Calculated properties

r2SCAN on HSE06 geometries run on m-HfO2, Li-In pair (Li_i–In_Hf), charge -1, spin 1/2, about C1 symmetry, nucleus: Hf with 7 O at 2.04 to 2.24 Å, 3.31 Å from the atom with the most spin (remark: hardly checked against measurements for such a metal; this charge is never the stable one; the orbital term is left out, and may be large; the isotropic part lacks core polarization) finished: Hf-177 isotropic HFCC = 9.18 MHz, dipolar ¹⁷⁷Hf hyperfine coupling constant T (A∥ = a_iso + 2T) = -0.83 MHz